Computed values

* single Cu adatom on Ta(110) with Sn in a quarter of its top layer: PBEsol (remark: not checked against measurements; the added element's arrangement is assumed) hopping diffusion barrier in the easiest direction 0.767 eV, barrier for exchange with a surface atom 1.093 eV
* the gas-phase dissociative electron attachment e⁻ + NbF2 → NbF⁻ + F: ωB97M-V//ωB97X-D3(BJ) (remark: not checked against measurements; a ground state's spin is unsure) thermochemical threshold energy at 0 K 5.66 eV
* amorphous Al2O3 with 7.2 F per nm², surface Al atom (bonded to 2 F and 2 O, and to O of the adsorbate; 1.2 Å below the adsorbate-free surface's top heavy atom) beside adsorbed atomic O, coverage 0.90 per nm²: r2SCAN+rVV10 (remark: one small patch, and a learned potential made the glass; the surface is metastable, as it has a lower form; a bond of the surface opens) shortest bond length Al-F 1.65 Å, longest bond length Al-F 2.05 Å, shortest bond length Al-O 1.77 Å, longest bond length Al-O 1.91 Å, bond length Al-O (to the adsorbate) 1.83 Å
* Cl at the Σ5(001) twist GB in fcc Cu, dopant on Cu site, 3.13 dopant atoms/nm²: LAK + Landauer transport (remark: the same calculation in r2SCAN missed its lab check on pure metals' clean boundaries; the solute changed the boundary's structure; may not be converged) specific resistance added to the clean boundary's 0.434 fΩ m², specific resistance 0.590 fΩ m², mean electron reflection probability 39.4 %, Landauer conductance per area 0.6679 ×10¹⁵ S/m²
* diamond cubic silicon, substitutional Te dopant (Te_Si), charge +1, spin 1/2, about Td symmetry, nucleus: Si with 4 Si at 2.36 Å, 5.91 Å from the atom with the most spin, mean of 12 alike: PBEsol on HSE06 geometries (remark: probably depends on the cell's size; sensitive to the k-mesh) net spin on the atom (in its Voronoi cell) 0.003 electrons
* AlN(0001) with a mixed 3:1 NH₂:NH₃ termination, one group on every top Al atom, tetrakis(tert-butoxo)hafnium adsorbed, 1.00 nm² of surface per supercell: HSE06-D3(BJ)//r2SCAN+rVV10 (remark: not checked against measurements; crowded by its periodic images; the polar slab has an unscreened field) molecular adsorption energy (negative if bound) -1.16 eV
* an isolated pair of neutral H and As atoms, lowest electronic state found, classical scattering by the repulsive part of the potential, by centre-of-mass energy: scalar-relativistic LDA (remark: not checked against measurements) momentum-transfer cross section (at 100 eV) 0.878 Å², momentum-transfer cross section (at 300 eV) 0.381 Å², momentum-transfer cross section (at 1000 eV) 0.135 Å², momentum-transfer cross section (at 3000 eV) 0.0427 Å²
* monoclinic gallium oxide, Ga-site Ca (Ca_Ga), ground-state configuration in each charge state: DD-r2SCAN (remark: not checked against measurements) transition level above valence band (0/-1) 1.53 eV, pressure coefficient of the transition level's height above the valence band (0/-1) -5 meV/GPa, pressure coefficient of the transition level's depth below the conduction band (0/-1) 50 meV/GPa
* polar orthorhombic (Pca21) HfO2, (001) film at +1% biaxial strain, lowest unconstrained path found for polarization reversal in 32 formula units: r2SCAN+rVV10 volume per cation site (at the transition state) 33.58 Å³, theoretical band gap (at the transition state) 5.0 eV
* the reaction CHC(C)OH* → CHC(C)O* + H* on Ir(211): rev-vdW-DF2 (remark: not checked against measurements) reaction energy (each species adsorbed separately) -0.06 eV
* cubic carbon [#227], substitutional Ba dopant (Ba_C), N_defect = 1E+20 cm-3, zero defect charge: HSE06 (partly with r2SCAN force constants) + T-matrix and Boltzmann transport (remark: the same calculation in r2SCAN missed its lab check; from a small supercell, whose images affect the defect strongly) mean phonon-defect scattering rate from the force-constant change alone (4 THz) 0.29 ns⁻¹, mean phonon-defect scattering rate from the force-constant change alone (6 THz) 1.5 ns⁻¹, mean phonon-defect scattering rate from the force-constant change alone (8 THz) 5.3 ns⁻¹, mean phonon-defect scattering rate from the force-constant change alone (12 THz) 45 ns⁻¹, mean phonon-defect scattering rate from the force-constant change alone (16 THz) 230 ns⁻¹, mean phonon-defect scattering rate from the force-constant change alone (24 THz) 160 ns⁻¹
* dissociation of adsorbed CH₃C(CH₂)O into adsorbed CH₃C(CH)O and H on the N/Ti-terminated TiN(100) surface: RPBE//rev-vdW-DF2 activation barrier from the adsorbed reactant 1.27 eV
* GeS₂ (amorphous), reaction Ge-S + H2O → Ge-OH + H-S of one molecule with one Ge-S bond, for the bond that gave the lowest TS in the search: r2SCAN+rVV10 (remark: barely checked against measurements; a learned potential made the glass; probably about 0.2 eV too low, to judge by coupled cluster on molecules; the attacked bond doesn't fully break) activation barrier (from the molecule's lowest state beside the bond) 1.15 eV
* reaction Ru(EtCp)(dmpd)* → Ru(cyclo[C(CHCH3)CHCHCHCH])(dmpd)* + H* on Ru(0001) precovered with 1.3 dmpd per nm², 1.59 nm² cell, dmpd: 2,4-dimethylpentadienyl: rev-vdW-DF2 (remark: this method missed its lab check on clean surfaces' barriers; it binds differently on the clean surface) energy of the transition state less that on the clean surface, both relative to the gas 0.55 eV
* vacant O site in low-density amorphous InGaZnO₄ (mass density 4.75 g/cm³), sample #5, 168 atoms: DD-PBE0 + transition-state theory with r2SCAN prefactors (remark: a learned potential made the glass; not checked against measurements; corrected for the glass's own relaxation) log10 of the defect's diffusivity in cm²/s (charge +2, at 100 °C) -21.3, log10 of the defect's diffusivity in cm²/s (charge +2, at 200 °C) -17.1, log10 of the defect's diffusivity in cm²/s (charge +2, at 300 °C) -14.4, log10 of the defect's diffusivity in cm²/s (charge +2, at 400 °C) -12.5
* aqueous-phase attack of the HF₂⁻ ion that cleaves the Si–N bond of Si(NH₂)(OH)₂-NH₂ (a cluster representing silicon nitride), with 3 extra explicit water molecules and 1 M etchant, via an associative route other than the lowest route identified: PBE0-D3(BJ)/SMD//B3LYP-D4 (remark: this method missed its lab check; ωB97M-V's Si-N barriers are far below those from measured etch rates) Gibbs energy barrier at 25 °C (largest rise from the reactants or any minimum reached first) 46.1 kJ/mol
* amorphous SiBCN with 8 at.% H (Si₂₈B₂₄N₅₄C₈H₁₀ model), reaction B-N + NH3 → B-NH2 + H-N of one molecule with one B-N bond, one typical site, d(B–N) = 1.45 Å, attacked B bound to 2 N + 1 C, leaving N to 1 B + 2 Si, ∠(attacked–leaving–neighbor) = 104°, 116°: rev-vdW-DF2 on r2SCAN+rVV10 geometries (remark: barely checked against measurements; the glass is a bond-switching model; other bonds change too; this glass's gap and easiest reactions may be those of defects; probably about 0.2 eV too low, to judge by coupled cluster on molecules; includes the molecule's move from another atom, where it may react more easily; the attacked bond doesn't fully break) activation barrier (from the molecule's lowest state beside the bond) 3.37 eV
* gaseous Cu(acac)(C2H4), acac: acetylacetonato: PBE0-D3(BJ) Cu-O distance (centre to ligand) 1.917 Å, Cu-C distance (centre to ligand) 1.963 Å, intrinsic atomic orbital charge on the central Cu 0.94 e, Bader charge on the central Cu 0.78 e
* tetragonal (P42/nmc) ZrO2 with Sn on 6.25% of the cation sites, stress-free, one quasi-random Zr30Sn2O64 cell: HSE06 (remark: not checked against measurements) shortest edge of the pseudocubic cell 5.077 Å, middle edge of the pseudocubic cell 5.077 Å, longest edge of the pseudocubic cell 5.223 Å
* B-Ta2O5 [C2/c], interstitial P: r2SCAN distance from the P atom to its nearest neighbour, O (charge +5) 1.54 Å, distance from the P atom to its nearest neighbour, O (charge +3) 1.54 Å, distance from the P atom to its nearest neighbour, O (charge -1) 1.86 Å, distance from the P atom to its nearest neighbour, O (charge -3) 2.39 Å
* Al impurity in a Σ13 [001](510) symmetric tilt boundary of BCC Mo, dopant on Mo site, 3.95 dopant atoms/nm²: r2SCAN + Landauer transport (remark: this method missed its lab check on pure metals' clean boundaries; the solute changed the boundary's structure; may not be converged) specific resistance added to the clean boundary's 0.393 fΩ m², specific resistance 0.982 fΩ m², mean electron reflection probability 54.8 %, Landauer conductance per area 0.5583 ×10¹⁵ S/m²
* isolated Ni atom on substrate-free 1T-ZrS₂ single layer with a cross-layer S vacancy pair on nearest-neighbour top and bottom sites, relaxed adsorption geometry: r2SCAN+rVV10 (remark: the spin state depends on the k-mesh) Hirshfeld moment of Ni 0.02 μB, net spin moment 2 μB
* non-crystalline In–Ga–Zn oxide with [In]:[Ga]:[Zn] = 1:3:2, O vacancy (charge +1; the missing O was bonded to 2 Ga and 1 Zn; nearest metals Zn at 2.0 Å, Ga at 2.3 Å, Ga at 2.4 Å, Ga at 3.0 Å and In at 3.4 Å): HSE06 (remark: not checked against measurements; a learned potential made the glass) energy relative to the mean of the two neighbouring charge states (positive if this form is never stable) 0.29 eV
* gas-phase reaction SiMe3(NC4H8) + H2O → SiMe2(NC4H8)(OH) + CH4, NC4H8: pyrrolidino: PBE0-D3(BJ) magnitude of the transition state's imaginary frequency 1197 cm-1, O-H distance in the transition state (breaking bond) 1.246 Å, Si-C distance in the transition state (breaking bond) 2.264 Å, C-H distance in the transition state (forming bond) 1.340 Å, Si-O distance in the transition state (forming bond) 2.001 Å